Calculated properties

* cubic W (space group Im-3m, no. 229), step running along the [010] direction on the (100) facet, no reconstruction, monolayer-high, from the (301) vicinal surface with 4.7 Å wide terraces: r2SCAN+rVV10 on rescaled PBEsol geometries (remark: this method missed its lab check; not converged with the slab's thickness or the k-mesh; the unreconstructed terrace may be unstable against steps) step formation energy E_step per unit cell along the step -75 meV, formation energy per unit length of step edge -23.7 meV/Å
* TiN (space group Fm-3m), open step along [11-2] on the Ti-ended (111) surface, unreconstructed, one layer high, from the vicinal (375) surface with terraces 7.4 Å wide, second lowest-energy edge termination in PBEsol at midway chemical potentials, whose least coordinated atom is Ti with 2 neighbours, stoichiometric: PBEsol (remark: the same calculation in r2SCAN+rVV10 missed its lab check; the unreconstructed terrace may be unstable against steps) step formation energy E_step per unit cell along the step 684 meV, formation energy per unit length of step edge 132.6 meV/Å
* cubic Co (space group Fm-3m, no. 225), open step edge parallel to [11-2] between (111) terraces, no reconstruction, monolayer-high, from the (354) vicinal surface with 9.8 Å wide terraces: RPBE on rescaled PBEsol geometries (remark: the same calculation in r2SCAN+rVV10 missed its lab check) step formation energy E_step per unit cell along the step 765 meV, formation energy per unit length of step edge 175.8 meV/Å
* cubic Pt (space group Fm-3m, no. 225), step running along the [011] direction on the (100) facet, no reconstruction, monolayer-high, from the (7 -1 1) vicinal surface with 9.7 Å wide terraces: r2SCAN+rVV10 on rescaled PBEsol geometries (remark: this method missed its lab check; not converged with the slab's thickness or the k-mesh) step formation energy E_step per unit cell along the step 32 meV, formation energy per unit length of step edge 11.6 meV/Å